Calculated properties

## Si11 Sn1 (P3m1), P_{Si} center (site 7 of 11), 1 in every 44 substituted
PBE results
remark: doubtful
total magnetic moment per cell: 0.482 μB
maximum atom-resolved spin moment: 0.019 μB

## In2 Li2 S3 Se1 (C2), P_{S} center (site 2 of 2), doped with 8.33% phosphorus
r2SCAN+D4 results
total magnetic moment per cell: 1 μB
maximum atom-resolved spin moment: 0.444 μB

## Br1 Cl5 Na6 (P2/m), Cd_{Na} center (site 1 of 4), 1 in every 12 substituted
PBE results
total magnetic moment per cell: 0.924 μB
maximum atom-resolved spin moment: 0.323 μB

## Ga2 In1 N3 (Cm), Cd_{In} center (site 1 of 2), 1 in every 4 substituted
r2SCAN results
remark: doubtful
total magnetic moment per cell: 0.134 μB
maximum atom-resolved spin moment: 0.063 μB

## K1 O1 S1 Y1 (Pmm2), neutral V_{K} center, calculated in a cell of 32 atoms
r2SCAN results
total magnetic moment per cell: 1 μB
maximum atom-resolved spin moment: 0.339 μB

## silicon(IV) oxide (P1), P_{O} center (site 1 of 8), 1 in every 16 substituted
revPBE results
total magnetic moment per cell: 1 μB
maximum atom-resolved spin moment: 0.314 μB

## Cd1 S2 Zn1 (P3m1), As_{S} center (site 1 of 6), doped with 5.56% arsenic
PBE+U results
remark: doubtful: the moment doesn't fit the electron count, so bands are partly filled on this k-mesh
total magnetic moment per cell: 0.751 μB
maximum atom-resolved spin moment: 0.159 μB

## Li2ZrWO6 (R3), N substituting for O (site 1 of 2), 16.7% N
PBEsol results
total magnetic moment per cell: 1 μB
maximum atom-resolved spin moment: 0.252 μB